DFT results

FeAgO₂ (C2/c)
functional: r²SCAN+U
square root of the per-axis mean-square displacement (MSD) of Ag at 298 K: 0.115 angstrom
square root of the per-axis mean-square displacement (MSD) of Fe at 298 K: 0.076 angstrom
square root of the per-axis mean-square displacement (MSD) of O at 298 K: 0.080 angstrom